According to HSE06 on r²SCAN geometries, HfO2 (P21/c) (baddeleyite structure, axes a < b < c, β = 100°, in tension along [100], other stresses relaxed) (remark: the same calculation in r2SCAN missed its lab check) has an estimated ideal tensile strength σ_ideal at the r2SCAN peak-stress strain of 28.0 GPa.
At the DFT (PBEsol) level, monoclinic Ga2O3 (C2/m, monoclinic) (monoclinic β-gallia structure with a > c > b and β = 104°, tensile loading in the [010] direction, all other stresses zero) (remark: the same calculation in r2SCAN missed its lab check; in r2SCAN an instability sets in before the peak) shows an ideal tensile strength (ITS, first local maximum in true stress) of 23.0 GPa.
At the r2SCAN meta-GGA level, cubic Cu (Fm-3m, cubic) (uniaxial tension along [100] superimposed on a constant hydrostatic tensile stress of 2 GPa, other stress components relaxed, stress and strain relative to the hydrostatic state) (remark: not checked against measurements; in r2SCAN an instability sets in before the peak) shows an ideal tensile strength (ITS, first local maximum in true stress) of 25.8 GPa and an engineering tensile strain at peak stress of 37.5 %.
According to DFT (PBEsol), an ordered alloy with Sc substituting for 1 of 8 In atoms in InP (F-43m, cubic) (charge-neutral In7ScP8 cell with F-43m symmetry, under [111] uniaxial tensile stress, remaining stresses zero) (remark: not checked against measurements; earlier instabilities weren't tested) has an ideal tensile strength (ITS, first local maximum in true stress) of 12.1 GPa, an engineering tensile strain at peak stress of 17.5 % and a solute-induced relative change in the host's ideal strength in tension of -3.6 %.
According to r2SCAN meta-GGA, GaN (P63mc) (wurtzite structure, in tension along [0001], other stresses relaxed) (remark: this method missed its lab check) has an ideal tensile strength (ITS, first local maximum in true stress) of 34.6 GPa and a ratio of theoretical strength to Young's modulus (σth/E) of 0.096.
According to r2SCAN meta-GGA, a perfect crystal of bcc Mo (pulled normal to (112) at 0 K with the lateral lattice held and no shear, in its smallest cell, which allows no slip) (remark: not checked against measurements) has a theoretical tensile strength (peak normal stress) of 44.3 GPa.
According to RPBE, Ru (P63/mmc) (under a constant hydrostatic tension of 2 GPa, in tension along [0001], other stresses relaxed, stress and strain counted from the hydrostatic state) (remark: not checked against measurements; in r2SCAN an instability sets in before the peak) has an ideal tensile strength (ITS, first local maximum in true stress) of 45.3 GPa and an engineering tensile strain at peak stress of 17.5 %.
According to HSE06 on r²SCAN geometries, an ordered alloy with Mg substituting for 1 of 8 Al atoms in AlN (P6_3mc, hexagonal) (wurtzite, charge-neutral Al7MgN8 supercell, space group P3m1, uniaxial tension along [0001], other stress components relaxed) (remark: not checked against measurements; earlier instabilities weren't tested) has an estimated ideal tensile strength σ_ideal at the r2SCAN peak-stress strain of 37.9 GPa.